Simulation summary

GAM run on Ta2NbIr (Ama2) finished: E_form = -0.39 eV/atom
PET-OMAD-S (machine-learned potential) run on SrGa2Al4 (Cmmm) finished: volume = 19.5 A^3/atom